Compound; Space group; Method; Result
Ga4O5F2; C2/m; r²SCAN+rVV10; ΔE_f -2.3 eV atom⁻¹
trigonal AlSi₁₂C₁₂NH; No. 164; HSE; theoretical smallest direct gap 1.70 eV